Simulation summary

compound & space group & case & functional & remark & result & expt. \\
\hline
Ti4Cu3Ni3 & Cmmm & 1 + 1 superlattice & DFT-HSE06 & - & volume per atom 13.2 A^3/atom & - \\
rock-salt NbC & Fm-3m & - & WC & - & DOS near EF (about ±0.4 eV) 0.370 states/eV per atom & - \\
LaAu4In & F-43m & - & DFT-PBEsol & - & bulk modulus B 117 GPa & - \\
NiRhY2 & Pmma & (1+1) SL & DFT-r2SCAN & - & average bond length from Rh to its 8 closest atoms 2.799 angstrom & - \\
CdCsS3Sc & Cmcm & - & SOGGA & - & strong-absorption onset (α = 10 μm⁻¹) 2.671 eV; 589 nm reflectivity 24.88 %; 589 nm refractive index 2.986; extinction coefficient κ (λ = 589 nm) 0.111; 193 nm refractive index 1.894; extinction coefficient κ (λ = 193 nm) 1.466 & - \\
SrPbH2O2ClBr & P3m1 & 1 + 1 superlattice & DFT-HSE06 & - & calculated VBM–CBM gap 4.10 eV & - \\
BFeMn & P4/mbm & (1+1) SL & PET-OMat-S (machine-learned potential) & - & G_VRH 129.3 GPa; E_Hill 310.8 GPa; ν_VRH 0.202; longitudinal wave velocity of the polycrystalline aggregate 6.750 km/s; transverse elastic wave velocity in the polycrystal 4.125 km/s; Debye temperature from elastic constants 655.4 K & - \\
B2Mn & P6/mmm & - & DFT (LDA) & not the ground state & calculated VBM–CBM gap 0.00 eV & band gap = 0 eV (a metal, no gap) \\
HNbSe2 & R3m & - & r2SCAN+D3(BJ) & - & D_calc 6.228 g/cm³; ⟨dNN⟩ 2.305 angstrom; lattice parameter along the a axis 3.418 angstrom; c lattice constant 19.91 angstrom; average bond length from Se to its 6 closest atoms 2.639 angstrom & - \\
GePtTe & P2_13 & - & DFT (LDA) & doubtful: it includes the strain energy of another functional's geometry & E_f -0.47 eV/atom & - \\
2H-GaP & - & - & HSE03 & - & electron effective mass 0.19 m₀ & GaP (F-43m): electron mass = 0.25 m_e (n-type, cyclotron mass, B along [100], pulsed-field cyclotron resonance) \\
KNaNb2O6 & P4mm & 2 + 2 superlattice & EV93 & - & median energy of optical excitations 5.635 eV & - \\
BaSrAu2Si2 & P-6m2 & 3 + 3 superlattice & DFT-HSE06 & doubtful: it includes the strain energy of another functional's geometry & E_f -0.59 eV/atom & - \\
PdPtTe2 & P-6m2 & (4+4) SL & rev-vdW-DF2 & - & calculated VBM–CBM gap 0.00 eV & - \\
TaSi2 & Pnma & - & LAK & doubtful: it includes the strain energy of another functional's geometry & E_f -0.28 eV/atom & TaSi2 (P6222): formation enthalpy = -28.466 kcal/mol (298 K) \\
hexagonal SnTi3 & - & - & DFT-r2SCAN & - & 589 nm reflectivity 51.82 %; 589 nm refractive index 3.038; extinction coefficient κ (λ = 589 nm) 2.986; 193 nm refractive index 1.652; extinction coefficient κ (λ = 193 nm) 2.507 & - \\